Calculations on ordered BiOBr0.5I0.5 in P4mm, no. 99 with MACE-MPA-0+D3(BJ) (machine-learned potential) yield a G_VRH of 22.93 GPa, a Young's modulus E in the Hill approximation of 54.43 GPa, a C11 of 114.9 GPa, a C12 of 51.14 GPa, a C13 of 13.97 GPa and a C33 of 13.35 GPa. With PBEsol, we obtain for Ti5Nb5Ge6 in Amm2, no. 38 (+3.6% uniaxial strain along [100]) a d_max from Ge to its first coordination shell of 3.229 Å and an average transverse strain of -0.578 %. Calculations on Ga3AlP3As in R3m (-3% biaxial strain in the (11-20) plane) with PBEsol yield a strain perpendicular to the (11-20) plane of 1.974 %. With GLLB-SC, we obtain for Na2HgO2 in I4/mmm, no. 139 (+2.4% biaxial strain in the (001) plane, other dimensions held) (remark: doubtful) a hole eff. mass (directional harmonic avg.) of 2.777 m_0. Calculations on 2H-silver gallate in P6_3/mmc, no. 194 with HSE06@PBE yield a computed minimum vertical band gap of 3.185 eV. Experiment gives AgGaO2 (β, Pna21) a band gap of 2.1 eV. Calculations on CdHgSSe in R3m (-0.5% uniaxial strain along [0001]) with Stillinger-Weber (force field) yield a softest optical mode frequency at q = 0 (negative if unstable) of 64.80 cm⁻¹. Calculations on Ta4Ti2C3N3 in P-62m with SevenNet-l3i5 (machine-learned potential) yield a bulk elastic modulus of 286 GPa. With r2SCAN, we obtain for Ac2ZnSn in Fm-3m, no. 225 a C44 of 25.61 GPa, a ν_VRH of 0.328, a longitudinal wave velocity of the polycrystalline aggregate of 2.949 km s⁻¹, a speed of sound (shear waves, polycrystal) of 1.491 km s⁻¹ and a Debye temperature from elastic constants of 156.1 K. Calculations on ordered Ga0.5Al0.5As in P3m1, no. 156 with PBE0@PBE yield a computed minimum vertical band gap of 2.116 eV. Calculations on TaNbN in P4/nmm, no. 129 with SevenNet-0 (machine-learned potential) yield a C44 of 46.68 GPa. With PBE, we obtain for a two-dimensional crystal of NbSnSe4 a work function of 5.31 eV. Calculations on BiRuO3 in R3c, no. 161 (+1% biaxial strain in the (0001) plane) with MACE-MPA-0 (machine-learned potential) yield an atomic volume of 12.8 Å³/atom. Calculations on ZrSi3O8 in Fmm2, no. 42 with r2SCAN yield an effective mass of electrons of 0.74 m_0. Calculations on Fe2Co2Ni in C2/m, no. 12 (at 2.5 GPa) with PBE yield a DOS within ~0.2 eV of EF of 0.938 states/eV per atom, a spin polarization ratio near the Fermi energy of -63.05 % and a max. atomic spin moment ms of 2.578 Bohr magnetons. With vdW-DF-cx, we obtain for Ti7NiSi8 in Cm, no. 8 (-4.5% biaxial strain in the (001) plane) a computed bandgap of 0.00 eV. Calculations on Ta2W3Nb in Cmm2, no. 35 with PBEsol yield a DOS within ~0.2 eV of EF of 0.732 states/eV per atom.